We ran B3LYP-D4/C-PCM on the intermediate minimum on the reaction profile for In–As scission by OH⁻ in the water-solvated InAs model cluster In(OH)₂(H₂O)-AsH₂ (2 further explicit waters, etchant at 1 mol/L, hydrolysis; at this point: with the bond broken and no new group other than water on the metal) and found that its In–As(leaving group) distance is 4.281 Å.